Calculated properties

GFN1-xTB (tight binding) predicts that trigonal Al1 In5 P6 (space group P3m1) has a lowest Γ-point phonon frequency excluding acoustic modes (imaginary reported as negative) of 30.84 1/cm. r2SCAN gives orthorhombic Al1 Cu1 Ti1 (space group Imma) a mass per unit volume of 5.293 g/cm³, a mean nearest-neighbour distance of 2.607 Å, a lattice parameter along the a axis of 4.949 Å, a b-axis lattice constant of 5.079 Å, a length of lattice vector c of 6.908 Å and an average distance from the Ti site to its 16 nearest neighbors of 2.947 Å. rVV10 predicts that trigonal S2 Se4 Ta1 W2 (space group P3m1) has a cell volume per atom of 21 Å3/atom. HSE06 gives tetragonal Mg1 Sc2 Zr1 (space group P4/mmm) a DOS near E_F (about ±0.2 eV) of 0.720 states/eV per atom and a mean Fermi velocity ⟨v_F⟩ of 3.014 10⁵ m/s. DD-RSH-CAM gives Sr4BaS5 (space group I4/mmm) a theoretical minimum vertical band gap of 4.114 eV. MACE-MPA-0 (machine-learned potential) predicts that monoclinic Co1 Ir1 Si2 (space group P21) has a G_VRH of 109.0 GPa, a Young's modulus (Voigt–Reuss–Hill average) of 287.9 GPa, a VRH Poisson's ratio of 0.321, a longitudinal wave velocity of the polycrystalline aggregate of 6.263 km/s, a polycrystalline shear wave velocity of 3.217 km/s and a θ_D^el of 467.1 K. SCAN+rVV10 predicts that tetragonal Cl5 Na2 Sc1 (space group P4/mmm) has a theoretical minimum vertical band gap of 3.654 eV. r²SCAN+rVV10 predicts that monoclinic Bi2 O1 Se2 (space group C2/m) (remark: doubtful: it includes the strain energy of another functional's geometry) has a formation energy from the elements of -0.7 eV/atom.